Calculated properties

## Co1 Ni2 V1 [P4/mmm]
DFT-LDA results
remark: doubtful: it includes the strain energy of another functional's geometry
mixing energy relative to VCo3 and VNi3 in the Pm-3m structure: -44.98 meV atom⁻¹